Calculated properties

Within ωB97M-V//ωB97X-D3(BJ), gaseous YH(OMe)2 (name: hydridodimethoxoyttrium) is found to have a weight of Y-centered 5s orbitals in the relaxed anion's excess-electron orbital of 37 %, a weight of Y-centered 4d orbitals in the relaxed anion's excess-electron orbital of 20 %, an excess-electron MO fraction outside the free atoms' occupied AO shells (optimized anion) of 38 % and an rms radius of the anion orbital holding the extra electron after geometry relaxation of 2.8 Å.
the reaction Ni(tmeda)(C2H5)Cl* → Ni(tmeda)Cl* + C2H5* on Al/Ni-terminated NiAl(110) (tmeda: tetramethylethylenediamine) was studied in harmonic transition-state theory on rev-vdW-DF2 (remark: this method missed its lab check on barriers), where its log10 of the forward rate constant in s⁻¹ at 200 °C equals 3.7, its log10 of the forward rate constant in s⁻¹ at 300 °C equals 5.3, its log10 of the forward rate constant in s⁻¹ at 400 °C equals 6.4 and its log10 k<sub>b</sub> (s⁻¹ per site, unit coverages) at 300 °C equals -2.6.
Within r²SCAN with a full core hole, an O atom (of a hydroxyl; neighbours Ga at 1.89 Å (which has 4 O), Zn at 2.10 Å (4 O); H at 0.970 Å; 0.97 Å from the defect) at interstitial H (charge +1; as a hydroxyl; nearest metals Ga at 2.3 Å, Zn at 2.4 Å, Ga at 3.3 Å, Zn at 3.3 Å and Zn at 3.4 Å) in amorphous indium gallium zinc oxide with an atomic ratio of In:Ga:Zn = 1:3:2 (1 eV broadening, energy scale calibrated to ZnO's measured peak) (remark: not checked against measurements; a learned potential made the glass) is found to have an O K-edge absorption cross section at the 1st of 2 peaks of 1.89 Mb and an O K-edge XAS peak cross-section (peak 2 of 2) of 0.49 Mb.
Within one-shot HSE06 on r²SCAN+rVV10 orbitals and geometries, an m-HfO<sub>2</sub> (011) slab in vacuum (P21/c, 8 cation layers) (at -1.5% biaxial strain, bare) (remark: not checked against measurements; the k-mesh can miss a band edge) is found to have a depth of the bulk conduction band minimum below the mean vacuum level of the two faces of 2.10 eV.
the gas-phase ion-pair formation e⁻ + GeMeCl → GeMe⁺ + Cl⁻ + e⁻ was studied in PBE0-D3(BJ)//ωB97X-D3(BJ) (remark: not checked against measurements), where its minimum energy thermochemically required for the reaction at 0 K equals 7.65 eV.
Within r²SCAN with a full core hole, an O atom (of a hydroxyl; neighbours In at 2.07 Å (which has 4 O), In at 2.18 Å (5 O); H at 0.981 Å; 0.98 Å from the defect) at interstitial H (charge +1; as a hydroxyl; nearest metals In at 2.6 Å, In at 2.7 Å, Ga at 2.8 Å, In at 2.8 Å and Ga at 2.9 Å) in a-InGaO (In:Ga = 1:1) (remark: such values missed their lab check; a learned potential made the glass) is found to have an E<sub>onset</sub>(with defect) − E<sub>onset</sub>(without defect) for the same atom's O K-edge absorption of 2.60 eV and an E<sub>centroid</sub>(with defect) − E<sub>centroid</sub>(without defect) for the same atom's O K-edge absorption of 1.15 eV.
Within r²SCAN, a Zn atom (neighbours O at 1.93, 1.95, 2.02 and 2.05 Å; nearest metal In at 3.04 Å; 2.35 Å from the defect) at interstitial H (charge +1; as a hydroxyl; nearest metals Zn at 2.4 Å, Zn at 2.5 Å, Ga at 2.6 Å, In at 2.7 Å and In at 2.8 Å) in amorphous indium gallium zinc oxide with an atomic ratio of In:Ga:Zn = 4:2:3 (remark: such values missed their lab check; a learned potential made the glass; the sign means little, as η is near 1) is found to have a QCC C_Q for Zn-67 of 18.9 MHz and a quadrupolar asymmetry parameter η<sub>Q</sub> of 0.93.
Within ωB97M-V//ωB97X-D3(BJ), gaseous VH3 (name: vanadium trihydride) (remark: not checked against measurements; spin-contaminated) is found to have a vertical IE of 9.54 eV.
Within scalar-relativistic r²SCAN, an isolated neutral He–Lu atom pair (lowest electronic state found, positive if the Lu end is positive) is found to have an electric dipole moment μ(r = 2.4 Å) of -0.83 D, an electric dipole moment μ(r = 2.6 Å) of -0.68 D, an electric dipole moment μ(r = 2.8 Å) of -0.53 D, an electric dipole moment μ(r = 3 Å) of -0.41 D and an electric dipole moment μ(r = 3.25 Å) of -0.29 D.
Within PBEsol ΔSCF on r²SCAN+rVV10 geometries, a C atom (in C6H10; bonded to 3 H and C; one of 2 alike) of reacted 3-hexyne (inserted into a surface Si-O bond) on dried amorphous SiO2, with strained, exposed Si and 1.4 free OH per nm² (coverage 0.69 per nm²) (remark: not checked against measurements; one small patch, and a learned potential made the glass; the surface is metastable, as it has a lower form; other products may be lower) is found to have a core-level C 1s binding-energy shift (relative to C bonded to 3 H and C in gaseous hexyne) of -0.20 eV.
Within r²SCAN+rVV10//rev-vdW-DF2, the reaction Ru(dmpd)2* + O* → Ru(dmpd)* + CH3C(CH2)CHC(CH2)(CH3)O* on Ru(10-15) (dmpd: 2,4-dimethylpentadienyl) (remark: the same calculation in rev-vdW-DF2 missed its lab check; a much lower path may exist; only an estimate, as no saddle converged) is found to have an activation energy relative to the separately adsorbed reactants of 2.87 eV.
Within TASK, near-interface H interstitial in nitrided SiO<sub>2</sub>/4H-SiC on the polar faces (4.9 Å into the 4H-SiC from interface 1, the Si face, (0001), of 4H-SiC against nitrided SiO2, bonded to 1 C + 1 Si at charge +1, bonded to 2 Si at charge -1) (remark: one site in one model; shallow levels aren't counted; its depth differs with its charge) is found to have an equilibrium defect charge at E<sub>F</sub> − E<sub>V</sub> = 0, referenced to the 4H-SiC valence band of 1 e and a stable charge state at the CBM of 4H-SiC of -1 e.